Computed values

Within r²SCAN+rVV10, rhombohedral ordered Ba₀.₅Ca₀.₅Au₂Bi (R-3m) is found to have a Bi-site field-gradient asymmetry parameter of 0.00, a modulus of the bismuth nuclear quadrupole coupling e²Qq/h of 184 MHz and a highest nuclear quadrupole resonance frequency of bismuth of 30.6 MHz.
Within r²SCAN+rVV10, monoclinic Nb₃WSe₈ (Cm) is found to have a shear elastic modulus of 29.5 GPa, an E-modulus of 73.2 GPa, a Poisson coefficient of 0.24, a crystal density of 6.93 g/cc, a bulk modulus (K) of 36.7 GPa and a Ranganathan–Ostoja-Starzewski anisotropy index of 4.0.